Calculated properties

Within LAK on r2SCAN geometries, an O atom (bonded to 2 In and 1 Ga; 3.40 Å from the defect) at an O vacancy holding one H (charge +1; as H on metal; the missing O was bonded to 2 In and 2 Zn; nearest metals In at 1.9 Å, In at 2.4 Å, Zn at 2.8 Å, Zn at 2.8 Å and Zn at 3.0 Å) in a-InGaZnO<sub>4</sub> model prepared by cooling at 270 K/ps (remark: such values missed their lab check; a learned potential made the glass) is found to have a ¹⁷O NMR quadrupolar coupling parameter C_Q of 4.46 MHz.